Calculated properties

| compound | symmetry | functional | result |
|---|---|---|---|
| Ti6InAl | P-6m2 | r2SCAN | field gradient Vzz (In) 2.31 ×10²¹ V/m²; field gradient's asymmetry (In) 0.00; quadrupole coupling size (In) 43.2 MHz; highest NQR line (In) 7.20 MHz; field gradient Vzz (Al) 0.11 ×10²¹ V/m²; field gradient's asymmetry (Al) 0.00 |
| PdKRbAs | Ama2 | r²SCAN+rVV10 | field gradient Vzz (Rb) -3.66 ×10²¹ V/m²; field gradient's asymmetry (Rb) 0.45; quadrupole coupling size (Rb) 11.8 MHz; highest NQR line (Rb) 6.10 MHz; field gradient Vzz (K) -1.43 ×10²¹ V/m²; field gradient's asymmetry (K) 0.18 |
| CaLi₆I₈ | Fm3̄m | r²SCAN+rVV10 | field gradient Vzz (Li) -0.007 ×10²¹ V/m²; field gradient's asymmetry (Li) 0.88; quadrupole coupling size (Li) 0.0067 MHz; highest NQR line (Li) 0.0037 MHz; field gradient Vzz (Ca) 0.00 ×10²¹ V/m² |
| WCrO₄ | Cmmm | r²SCAN+U | field gradient Vzz (Cr) -2.86 ×10²¹ V/m²; field gradient's asymmetry (Cr) 0.73; quadrupole coupling size (Cr) 10.4 MHz; highest NQR line (Cr) 5.64 MHz; field gradient Vzz (W) 9.94 ×10²¹ V/m²; field gradient's asymmetry (W) 0.71 |
| Pd₇AsP₂ | I4/mmm | r2SCAN | field gradient Vzz (As) 6.15 ×10²¹ V/m²; field gradient's asymmetry (As) 0.00; quadrupole coupling size (As) 46.2 MHz; highest NQR line (As) 23.1 MHz; field gradient Vzz (P) 0.08 ×10²¹ V/m²; field gradient's asymmetry (P) 0.00 |
| BiAg₂BaS₄ | I4̄2m | r²SCAN+rVV10 | field gradient Vzz (Ag) 14.1 ×10²¹ V/m²; field gradient's asymmetry (Ag) 0.00; field gradient Vzz (Ba) -4.00 ×10²¹ V/m²; field gradient's asymmetry (Ba) 0.00; quadrupole coupling size (Ba) 22.8 MHz; highest NQR line (Ba) 11.4 MHz |
| PaScTe₄ | P2/m | r²SCAN+rVV10 | field gradient Vzz (Sc) -0.21 ×10²¹ V/m²; field gradient's asymmetry (Sc) 0.56; quadrupole coupling size (Sc) 1.11 MHz; highest NQR line (Sc) 0.231 MHz; field gradient Vzz (Pa) -7.60 ×10²¹ V/m²; field gradient's asymmetry (Pa) 0.73 |
| Ce₂Rb₂Se₅ | Cmce | r²SCAN+rVV10 | field gradient Vzz (Rb) -4.09 ×10²¹ V/m²; field gradient's asymmetry (Rb) 0.64; quadrupole coupling size (Rb) 13.2 MHz; highest NQR line (Rb) 7.03 MHz |